Calculations on Ba₅Bi₂O₉(O₂) [C2] with r²SCAN yield a spontaneous polarisation of 4.1 μC/cm², a switching barrier upper bound of 0.1 meV/atom, a polar well depth upper bound of 0.1 meV/atom and a non-polar reference's energy above the crystal of 0.1 meV/atom. With r²SCAN, we obtain for Sr₂YCu₂AlO₇ [Ima2] a spontaneous polarisation of 25.1 μC/cm², a switching barrier upper bound of 72.0 meV/atom, a polar well depth upper bound of 72.0 meV/atom, an ideal switching field upper bound of 57.6 MV/cm and a non-polar reference's energy above the crystal of 72.0 meV/atom. With r²SCAN, we obtain for K₃Ti(O₂)₂F₃ [Cmcm] a spontaneous polarisation of 0.0 μC/cm². Calculations on lanthanum bismuth titanium oxide (La₂Bi₂Ti₃O₁₂) [Fmm2] with r²SCAN yield a spontaneous polarisation of 24.5 μC/cm², a switching barrier upper bound of 3.3 meV/atom, a polar well depth upper bound of 3.3 meV/atom, an ideal switching field upper bound of 2.6 MV/cm and a non-polar reference's energy above the crystal of 3.3 meV/atom. With r²SCAN, we obtain for copper titanium sulfide (Cu₂TiS₃) [Cmc2₁] a spontaneous polarisation of 63.1 μC/cm², a switching barrier upper bound of 110 meV/atom, a polar well depth upper bound of 110 meV/atom, an ideal switching field upper bound of 34.6 MV/cm and a non-polar reference's energy above the crystal of 110 meV/atom. With r²SCAN, we obtain for Li2TaNbO6 [R3] a spontaneous polarisation of 72.3 μC/cm², a switching barrier upper bound of 20.7 meV/atom, a polar well depth upper bound of 20.7 meV/atom, an ideal switching field upper bound of 10.0 MV/cm and a non-polar reference's energy above the crystal of 20.7 meV/atom. Calculations on C₁₂H₈Br₂N₄Ni [Fdd2] with r2SCAN+rVV10 yield a spontaneous polarisation of 0.0 μC/cm², a switching barrier upper bound of 0.4 meV/atom, a polar well depth upper bound of 0.4 meV/atom and a non-polar reference's energy above the crystal of 0.4 meV/atom. With r2SCAN+rVV10, we obtain for Ba₄Sb₂O [I4mm] a spontaneous polarisation of 8.9 μC/cm², a switching barrier upper bound of 3.7 meV/atom, a polar well depth upper bound of 3.7 meV/atom, an ideal switching field upper bound of 2.9 MV/cm and a non-polar reference's energy above the crystal of 3.7 meV/atom. Calculations on P₃TeO₉ [Cc] with r²SCAN yield a spontaneous polarisation of 7.6 μC/cm², a switching barrier upper bound of 42.7 meV/atom, a polar well depth upper bound of 42.7 meV/atom, an ideal switching field upper bound of 176 MV/cm and a non-polar reference's energy above the crystal of 42.7 meV/atom. Calculations on NaBaB₉O₁₅ [R3c] with r²SCAN yield a spontaneous polarisation of 11.2 μC/cm², a switching barrier upper bound of 10.7 meV/atom, a polar well depth upper bound of 10.7 meV/atom, an ideal switching field upper bound of 19.7 MV/cm and a non-polar reference's energy above the crystal of 10.7 meV/atom. With r2SCAN+rVV10, we obtain for strontium calcium magnesium phosphide (SrCaMgP₂) [Cmc2₁] a spontaneous polarisation of 17.7 μC/cm², a switching barrier upper bound of 62.5 meV/atom, a polar well depth upper bound of 62.5 meV/atom, an ideal switching field upper bound of 38.2 MV/cm and a non-polar reference's energy above the crystal of 62.5 meV/atom. Calculations on Gd3ScO6 [Cmc21] with r²SCAN yield a spontaneous polarisation of 24.7 μC/cm², a switching barrier upper bound of 92.0 meV/atom, a polar well depth upper bound of 92.0 meV/atom, an ideal switching field upper bound of 98.7 MV/cm and a non-polar reference's energy above the crystal of 92.0 meV/atom. Calculations on strontium yttrium manganese oxide (Sr₂YMnO₅) [Cmc2₁] with r2SCAN+U yield a spontaneous polarisation of 49.8 μC/cm² and a switching barrier upper bound of 101 meV/atom. With r2SCAN+U, we obtain for bismuth cobalt manganese oxide (Bi₂CoMnO₆) [C2/c] a spontaneous polarisation of 0.0 μC/cm². With r²SCAN, we obtain for BaAl2O4 [Ama2] a spontaneous polarisation of 83.8 μC/cm², a switching barrier upper bound of 131 meV/atom, a polar well depth upper bound of 113 meV/atom, an ideal switching field upper bound of 51.1 MV/cm and a non-polar reference's energy above the crystal of 113 meV/atom. Calculations on bismuth tantalum oxide (BiTaO₄) [Pnc2] with r²SCAN yield a spontaneous polarisation of 7.6 μC/cm², a switching barrier upper bound of 20.9 meV/atom, a polar well depth upper bound of 20.9 meV/atom and a non-polar reference's energy above the crystal of 20.9 meV/atom.